hydroxylated monoclinic HfO2(-111), with 2.3 terminal OH and 2.3 bridging OH per nm², C atom (bonded to 3 F and C) of intact adsorbed CF3COOH, coverage 0.76 per nm² by r2SCAN on r2SCAN+rVV10 geometries (remark: at best metastable, as a reacted form is lower; a bond of the surface opens) => C Bader charge (ground state) 1.86 e, Bader charge on core-ionised C, counting the hole's positive charge 0.93 e, gain in QTAIM electron population of the adsorbate due to the core hole (exaggerates the charge transfer) 0.23
a 4-atom Ru cluster on bare cubic TaN(100), distorted, lowest form found, unreacted with the surface by r2SCAN+rVV10 (remark: this method missed its lab check; the program warned about an electronic state; the slab's magnetism may be an artefact; a soft, vacancy-free slab, unlike the real crystal) => energy per atom relative to the bulk metal 1.65 eV, per-atom atomisation energy of the adsorbed cluster into gas-phase atoms, leaving the clean slab 5.02 eV
cubic C (Fd-3m), coherent twin boundary on (111) by HSE06 on r2SCAN geometries (remark: not checked against measurements) => fault energy per unit area 134 mJ/m²
Hf(NMe2)4 adsorbed on a free monolayer of h-BN, molecularly adsorbed at 0.74 per nm² by r2SCAN+rVV10 (remark: not checked against measurements) => adsorption energy E_ads (negative = exothermic) -0.65 eV
lithium-intercalated graphite (LiC6), structure optimized with r2SCAN by HSE06 + Boltzmann transport with a constant mean free path (remark: the same calculation in r2SCAN missed its lab check; so anisotropic that a polycrystal's value can lie far from the mean) => single-band carrier concentration at 295 K from the absolute value of the mean RH 2.47 ×10²² cm⁻³, Hall mobility per nm of mean free path at 295 K 1.98 cm² V⁻¹ s⁻¹
gas-phase reaction BMe2(NiPr2) → BHMe2 + iPrN=CMe2 by ωB97M(2)//PBE0-D3(BJ) (remark: not checked against measurements) => ΔH‡ (298 K), one step 205.9 kJ mol⁻¹
bare Si0.5Ge0.5(100), with buckled dimers (p(2×2)), surface Si atom (bonded to 3 Ge, and to O of the adsorbate; 0.5 Å below the adsorbate-free surface's top heavy atom) beside intact adsorbed hexafluoroacetylacetone (enol), coverage 0.82 per nm² by HSE06 ΔSCF on r2SCAN+rVV10 geometries (remark: its lab check passed, but had no case like this; one random arrangement of the alloy) => Si 2p3/2 BE (vs. E_vac of the adsorbate-free surface, one-point calibration to experiment) 105.03 eV, Si 2p3/2 binding energy shift relative to the substrate peak 0.80 eV
RhCl(PF3)2* on the Si-terminated RhSi(011) surface (MnP structure type, axes b < a < c) by optB88-vdW//rev-vdW-DF2 (remark: the same calculation in rev-vdW-DF2 missed its lab check) => E_ads (negative if bound) -3.88 eV, formation energy relative to Rh(s), HCl(g), HF(g), PH3(g) and H2(g) -6.90 eV